Simulation summary

RPBE//rev-vdW-DF2 gives decomposition of adsorbed SiH(CH3)3 to adsorbed SiH(CH3)2 and adsorbed CH3 on Mo(110) with 5.3 preadsorbed Br atoms per nm² (1.12 nm² of surface per periodic cell) (remark: the layer rearranges into a higher form than its reference, and a lower one may exist; only an estimate, as no saddle converged; it binds differently on the clean surface) an energy of the transition state less that on the clean surface, both relative to the gas of 0.35 eV.

optB88-vdW//rev-vdW-DF2 gives the reaction Ir(CH2CHCHCH2)(Cp)* → Ir(CH2CHCHCH2)* + (Cp)* on Ir(211) precovered with 1.6 (Cp) per nm² (1.82 nm² of surface per periodic cell) (remark: the same calculation in rev-vdW-DF2 missed its lab check on clean surfaces' barriers; the barrier may be too high, as the path starts above the reactants' lowest state; the clean surface was searched harder than the layer; DFT didn't follow the whole path; the clean surface's value is doubtful; it binds differently on the clean surface) an energy of the transition state less that on the clean surface, both relative to the gas of 2.10 eV.

rev-vdW-DF2 gives the reaction Rh(acac)(cod)* → Rh(acac)* + cod* on Rh(111) precovered with 7.6 O per nm² (1.57 nm² cell, acac: acetylacetonate, cod: 1,5-cyclooctadiene) (remark: this method missed its lab check on clean surfaces' barriers; the layer has a lower arrangement that the search missed; the layer rearranges into a higher form than its reference, and a lower one may exist; the search may have missed a lower arrangement of the layer; the clean surface's value is doubtful; only an estimate, as no saddle converged) an energy of the transition state less that on the clean surface, both relative to the gas of 0.78 eV.

r²SCAN+rVV10//rev-vdW-DF2 gives the reaction Si3H8* → SiH3SiH2SiH2* + H* on Co/Si-terminated CoSi(100) precovered with 4.3 PF3 per nm² (1.17 nm² cell) (remark: the same calculation in rev-vdW-DF2 missed its lab check on clean surfaces' barriers; the slab's lower magnetic state isn't used; the clean surface's value is doubtful) an energy of the transition state less that on the clean surface, both relative to the gas of 2.39 eV.

rev-vdW-DF2 gives the reaction Ru(C6H6)(tmm)* → Ru(tmm)* + C6H6* on Ru(0001) precovered with 10.1 H per nm² (1.59 nm² cell, tmm: trimethylenemethane) (remark: this method missed its lab check on clean surfaces' barriers; the search may have missed a lower arrangement of the layer; the clean surface's value is doubtful; DFT didn't follow the whole path) an energy of the transition state less that on the clean surface, both relative to the gas of 0.09 eV.

optB88-vdW//rev-vdW-DF2 gives the reaction CoCl2* + H* → CoCl* + HCl* on Si-terminated CoSi2(111) precovered with 10.8 H per nm² (1.12 nm² cell) (remark: the same calculation in rev-vdW-DF2 missed its lab check on clean surfaces' barriers; the layer rearranges into a higher form than its reference, and a lower one may exist; the clean surface's value is doubtful; the barrier may be too low, as DFT didn't follow the whole path) an energy of the transition state less that on the clean surface, both relative to the gas of 0.45 eV.

RPBE//rev-vdW-DF2 predicts that the reaction MoOCl* → MoO* + Cl* on Si-terminated Mo3Si(110) precovered with 11.8 O per nm² (1.35 nm² cell) (remark: the layer has a lower arrangement that the search missed; the barrier may be too high, as the path starts above the reactants' lowest state; the surface itself rearranges; the layer rearranges into a higher form than its reference, and a lower one may exist) has an energy of the transition state less that on the clean surface, both relative to the gas of 1.52 eV.

rev-vdW-DF2 gives the SiHCl3* → SiCl3* + H* step on Ni/Si-terminated NiSi(111) carrying 0.6 preadsorbed 1,4-diisopropyl-1,4-diazabutadiene (iPr-dad) ligands per nm² (1.54 nm² cell, iPr-dad: 1,4-diisopropyl-1,4-diazabutadiene) (remark: this method missed its lab check on clean surfaces' barriers; the clean surface's cell may differ in width) an energy of the transition state less that on the clean surface, both relative to the gas of -0.13 eV.